CuSc3As2Te2 in P-4m2 by optB88-vdW -> hole mass (harmonic mean over directions) 0.875 m_e
RbClF in I4/mmm by PBEsol (remark: doubtful) -> hole mass (harmonic mean over directions) 3.537 m_e
ordered Cs0.5Rb1.5Te in P-4m2 by PBEsol -> hole mass (harmonic mean over directions) 1.905 m_e, shear modulus (Hill average) 5.14 GPa, Young's modulus (Hill average) 13.55 GPa, elastic constant C11 19.10 GPa, elastic constant C12 9.51 GPa
YLuO3 in R32 by r2SCAN (remark: doubtful) -> hole mass (harmonic mean over directions) 1.774 m_e
K2Li2SSe in P4mm by r2SCAN (remark: doubtful) -> hole mass (harmonic mean over directions) 1.123 m_e
LiAlS2 in P63/mmc by r2SCAN+D4 -> hole mass (harmonic mean over directions) 0.842 m_e
Sr2YBiO6 in C2/m by PBEsol -> hole mass (harmonic mean over directions) 1.656 m_e, shear modulus (Hill average) 60.96 GPa, Young's modulus (Hill average) 157.7 GPa, Poisson's ratio (Hill average) 0.293, longitudinal speed of sound in a polycrystal 5.703 km/s
K2TlAsF6 in R3 by MS-PBEl -> hole mass (harmonic mean over directions) 1.132 m_e
BaAlGaTe4 in P-42m by HISS (remark: doubtful) -> hole mass (harmonic mean over directions) 0.334 m_e
ZnPtO3 in R3c by r2SCAN+D3(BJ) -> hole mass (harmonic mean over directions) 1.894 m_e, highest zone-centre vibration of the computed cell 649.8 cm⁻¹
BaBi2S6 in P-31m by TASK -> hole mass (harmonic mean over directions) 1.988 m_e
Ga2Al3P3As2 in R3m by TASK -> hole mass (harmonic mean over directions) 0.299 m_e
Rb2H4SeSI2 in Pmm2 by r2SCAN+D3(BJ)-ATM -> hole mass (harmonic mean over directions) 0.997 m_e, highest zone-centre vibration of the computed cell 2517 cm⁻¹, energy of mixing from RbH2SeI and RbH2SI in the Pmma structure 0.229 meV/atom
Zn5S3SeTe in Imm2 by HSE06 (remark: doubtful) -> hole mass (harmonic mean over directions) 0.482 m_e
MgCdHgSe3 in Cm by LDA -> hole mass (harmonic mean over directions) 0.146 m_e
Cs3KAu2P2 in Pm by PBEsol -> hole mass (harmonic mean over directions) 1.382 m_e, shear modulus (Hill average) 7.03 GPa, Young's modulus (Hill average) 18.89 GPa, Poisson's ratio (Hill average) 0.343, longitudinal speed of sound in a polycrystal 2.255 km/s
Mg3Cd3S4Te2 in P3m1 by PBEsol -> hole mass (harmonic mean over directions) 0.429 m_e, shear modulus (Hill average) 15.17 GPa, Young's modulus (Hill average) 41.32 GPa, elastic constant C11 72.44 GPa, elastic constant C12 41.39 GPa
ordered Hg0.5Zn0.5Se in I-42d by MS2 -> hole mass (harmonic mean over directions) 0.126 m_e
YAl2GaN4 in Pm by LDA -> hole mass (harmonic mean over directions) 2.247 m_e
Cs4Au2SbAs in Amm2 by r2SCAN+rVV10+SOC -> hole mass (harmonic mean over directions) 1.053 m_e
BaAsH in P21/m by PBEsol -> hole mass (harmonic mean over directions) 0.262 m_e, shear modulus (Hill average) 17.92 GPa, Young's modulus (Hill average) 45.40 GPa, Poisson's ratio (Hill average) 0.267, longitudinal speed of sound in a polycrystal 3.459 km/s
Y3Sc2Ga2N7 in I4/mmm by r2SCAN -> hole mass (harmonic mean over directions) 0.360 m_e
ordered Mg0.5Hg0.5S in Pmc21 by SCAN+rVV10 -> hole mass (harmonic mean over directions) 0.539 m_e
BaTiN2 in I-42d by PBEsol -> hole mass (harmonic mean over directions) 0.685 m_e, shear modulus (Hill average) 34.06 GPa, Young's modulus (Hill average) 91.95 GPa, elastic constant C11 200.9 GPa, elastic constant C12 73.34 GPa
BaPbBO3Br in P3 by PBEsol -> hole mass (harmonic mean over directions) 1.976 m_e, shear modulus (Hill average) 10.46 GPa, Young's modulus (Hill average) 27.53 GPa, highest zone-centre vibration of the computed cell 1201 cm⁻¹, Poisson's ratio (Hill average) 0.316, longitudinal speed of sound in a polycrystal 2.749 km/s
Cs2AlGaF8 in I4/mmm by r2SCAN -> hole mass (harmonic mean over directions) 2.287 m_e, highest zone-centre vibration of the computed cell 689.7 cm⁻¹
Al3GaSi2O10 in Pnn2 by r2SCAN (remark: doubtful) -> hole mass (harmonic mean over directions) 3.964 m_e
K2CaSnGeS4 in Cm by PBEsol (remark: doubtful) -> hole mass (harmonic mean over directions) 0.441 m_e
LiCuInAlTe4 in I-4 by optB88-vdW -> hole mass (harmonic mean over directions) 0.438 m_e, highest zone-centre vibration of the computed cell 383.4 cm⁻¹
PtGeS in P213 by r2SCAN+SOC -> hole mass (harmonic mean over directions) 0.339 m_e
Na2In3Br4Cl in C2/m by r2SCAN (remark: doubtful) -> hole mass (harmonic mean over directions) 0.964 m_e
YAgSe2 in P3m1 by TASK -> hole mass (harmonic mean over directions) 0.839 m_e